Q: What does HSE give for ordered In0.5Al0.5S in Ima2, orthorhombic?
A: The E_f is -0.9 eV atom⁻¹.

Q: What does HSE give for ordered Ba0.25Sr0.25Ca0.5Te2 in P422, tetragonal?
A: The volume is 34 Å3/atom.

Q: What does rSCAN give for a substitutional scandium impurity at the aluminum site (Sc_Al) in C11b AlCr2 (substitution level 1/9)?
A: The DOS within ~0.4 eV of E_F is 0.741 states/eV per atom.

Task: estimate the HSE result for a (11-20)-cut slab of In3Te2 (~9 Å thick, outermost In replaced by Sc).
Answer: theoretical smallest direct gap 0.913 eV

Q: What does HSE give for a neutral aluminum-on-titanium antisite defect (Al_Ti) (3-fold site) in AlMoTi2C2 in P6_3mc, hexagonal (48-atom cell, μ_i = μ_i(pure element)) (remark: doubtful: it includes the strain energy of another functional's geometry)?
A: The defect formation energy is 2.0 eV.

Task: estimate the LDA result for a neutral Cd interstitial in CdHg5STe5 in Cm (36-atom cell, from the pure elements) (remark: doubtful: it includes the strain energy of another functional's geometry).
Answer: defect formation energy 0.6 eV

Q: What does SevenNet-l3i5 (machine-learned potential) give for an antimony substitutional (Sb_Bi) in rhombohedral Bi (substitution level 1/32)?
A: The energy of substitution is 0.0 eV.

Task: estimate the r²SCAN result for the In3Pd4Mg2(11-20) surface in P-3m1, trigonal (6.8-Å-thick slab).
Answer: vacuum work function 4.2 eV